r²SCAN+rVV10 gives Ir8As8Te3Se5 (R3) a magnetic moment of 0.00 μ_B/atom. r²SCAN+rVV10 predicts that Cs2AgYCl6 (Fm-3m, No. 225) has a calculated minimum direct band gap of 4.58 eV.